Simulation summary

| compound | method | remark | result |
|---|---|---|---|
| monolayer GaS stacked on monolayer SnSb₂Te₄ | HSE06 with r2SCAN's spin-orbit shift | - | computed bandgap of SnSb₂Te₄ 0.585 eV; computed bandgap of GaS 3.30 eV |
| ZrS2 on phosphorene | HSE06 with r2SCAN's spin-orbit shift | unreliable, as it has next to no gap | computed bandgap of phosphorene 1.55 eV; computed bandgap of ZrS₂ 1.98 eV |